With r2SCAN+rVV10, we obtain for monoclinic palladium disulfide (PdS2) [P2_1/c] an average Bader charge of Pd of 0.39 e and an average Bader charge of S of -0.20 e.
With r²SCAN, we obtain for tetragonal AtLa3O4 [P4/mmm] a hull distance of 0.0 meV/atom, a mass per unit volume of 6.66 g/cc and a SOC-corrected formation energy of -3.379 eV/atom.